DFT-PBEsol predicts that tetragonal samarium oxychloride [P4/nmm] has an average DOS within approximately ±0.2 eV of the Fermi level of 2.390 states/eV per atom, a DOS spin polarization near E_F of 100 % and a maximum atom-resolved spin moment of 4.971 Bohr magnetons.

vdW-DF-C09 gives cubic CrTi3N4 [Pm-3m] an average DOS within approximately ±0.2 eV of the Fermi level of 0.387 states/eV per atom, a DOS spin polarization near E_F of -4.02 % and a maximum atom-resolved spin moment of 2.094 Bohr magnetons.